{"compound": "hexagonal molybdenum monophosphide", "method": "optB88-vdW", "resistivity times mean free path, ρλ (in the basal plane) [10⁻¹⁶ Ω m²]": 12.92, "resistivity times mean free path, ρλ (along c) [10⁻¹⁶ Ω m²]": 9.258}
{"compound": "MgScAuPt", "space_group": "P4mm", "system": "on the lattice of MgScIrPt", "method": "r2SCAN meta-GGA", "resistivity times mean free path, ρλ (in the basal plane) [10⁻¹⁶ Ω m²]": 9.765, "resistivity times mean free path, ρλ (along c) [10⁻¹⁶ Ω m²]": 7.805}
{"compound": "Sc₂Al", "space_group": "I4/mmm", "method": "GGA-PBEsol", "resistivity times mean free path, ρλ (in the basal plane) [10⁻¹⁶ Ω m²]": 13.63, "resistivity times mean free path, ρλ (along c) [10⁻¹⁶ Ω m²]": 22.05}
{"compound": "Ca₂RuZn₃", "space_group": "R3̄m", "method": "GGA-PBEsol", "resistivity times mean free path, ρλ (in the basal plane) [10⁻¹⁶ Ω m²]": 22.24, "resistivity times mean free path, ρλ (along c) [10⁻¹⁶ Ω m²]": 16.75, "Poisson's ratio (Hill average)": 0.305, "longitudinal speed of sound in a polycrystal [km/s]": 4.658, "transverse speed of sound in a polycrystal [km/s]": 2.465, "elastic Debye temperature [K]": 312.3}